First-principles data

At the HSE06 level, the (V_C + V_C) complex in 4H-SiC (P6₃mc, no. 186) (4H polytype, charge +1, spin 1/2, on the hexagonal site of C and the quasi-cubic site of C, about Cs symmetry, nucleus: C with 4 Si at 1.87 to 1.90 Å, 1.88 Å from the atom with the most spin, mean of 2 alike) shows a ¹³C hyperfine A-tensor eigenvalue closest to zero of 4.34 MHz, a principal ¹³C hyperfine coupling constant of intermediate magnitude of 4.78 MHz, an A(¹³C) principal value (largest in magnitude) of 10.3 MHz and a core-polarization contribution to the ¹³C isotropic hyperfine coupling constant of -1.58 MHz.